Computed values

Q: What does DFT-HSE06 give for the rubidium copper aluminum oxide RbCu2Al3O6 (No. 166)?
A: The calculated Eg is 2.84 eV.